First-principles data

formula & symmetry & system & theory & remark & result \\
\hline
fcc Rh(111) under a graphene monolayer & - & 100 Å² surface cell & LAK + Boltzmann transport & the same calculation in r2SCAN missed its lab check & surface diffuseness 1 − p (0 = fully specular) 0.675; excess resistivity × film thickness per surface, thick-film limit 3.49 μΩ cm nm \\
neutral Ar atom interacting with a neutral Fe atom in vacuum & - & minimum-energy electronic state among those found & scalar-relativistic r2SCAN & - & HOMO eigenvalue at an interatomic distance of 0.2 Å -4.32 eV; HOMO eigenvalue at an interatomic distance of 0.25 Å -5.86 eV; HOMO eigenvalue at an interatomic distance of 0.3 Å -3.91 eV; HOMO eigenvalue at an interatomic distance of 0.35 Å -4.46 eV; HOMO eigenvalue at an interatomic distance of 0.4 Å -4.49 eV; HOMO eigenvalue at an interatomic distance of 0.45 Å -4.58 eV \\
SiH(NMe2)3 adsorbed on α-cristobalite SiO2(101) with 2.4 OSiMe3 and 2.4 OH per nm² & - & adsorbed as the whole molecule, 0.61 per square nanometre & r2SCAN+rVV10 & not checked against measurements; distant slab atoms move, so it may depend on the cell's size; one of several forms of this termination & ΔE$_{ads}$ (negative means binding) -0.75 eV \\
reaction cyclo[CH(SiH$_{3}$)CHCHCHCH]* → (Cp)* + SiH$_{3}$* on Co/Si-terminated CoSi(100) & - & - & harmonic transition-state theory on RPBE//rev-vdW-DF2 & it probably has a faster way to split & log10(k$_{1}$/s⁻¹), forward step, T = 200 °C 5.2; log10(k$_{1}$/s⁻¹), forward step, T = 300 °C 6.5; log10(k$_{1}$/s⁻¹), forward step, T = 400 °C 7.5; base-10 logarithm of the per-site reverse rate constant in s⁻¹ at 300 °C and unit coverages 4.3; log₁₀ of the surface reaction probability per collision from the gas phase at 300 °C -5.8 \\
Al$_{3}$Ir & No. 194 & - & r2SCAN + Boltzmann transport & this method missed its lab check; the lattice has imaginary phonons at 295 K in one or more functionals & a-axis electron mean free path at 295 K, ρλ/ρ$_{ph}$ 14.6 nm; electron mean free path in the c direction at 295 K, as the ρλ product over the electron-phonon resistivity 6.27 nm; a-axis electron mean free path at 295 K (current-weighted average) 23.8 nm; current-weighted average electronic mean free path in the c direction at 295 K 14.0 nm \\
diamond cubic silicon & - & Au on a lattice site (Au$_{\mathrm{Si}}$), spin state with total moment 1 μB for defect charge 0 and 0 μB for defect charge -1 & DD-r2SCAN & the spin is unsure; such values missed their lab check & vertical transition energy for radiative electron capture, initial charge state 0 0.41 eV; Franck-Condon photoionization energy for electron release from charge -1 0.65 eV; vertical emission energy for radiative capture of a hole by the defect in charge state -1 0.50 eV; vertical excitation energy from the VBM to the defect level, initial charge state 0 0.74 eV \\
Zn substituting for W in free-standing monolayer 2H-WSe$_{2}$ & - & - & rev-vdW-DF2 & such values missed their lab check & (2-/-) CTL above the VBM 1.81 eV; (2-/-) CTL below the CBM -0.22 eV; ε(-1/-2) − E$_{vac}$ -3.50 eV \\
4H-silicon carbide & - & Al interstitial (Al$_{\mathrm{i}}$), 4H polytype, +3 charge state, defect concentration 1×10²⁰ cm⁻³, free-carrier scattering neglected & PBEsol (partly with r2SCAN force constants) + T-matrix and Boltzmann transport & the same calculation in r2SCAN missed its lab check on dopants that give free carriers; the defect's scattering is probably a little low & in-plane (⊥ c) lattice thermal conductivity at 300 K 261 W/(m·K); κ$_{ph}$(300 K) along c 235 W/(m·K) \\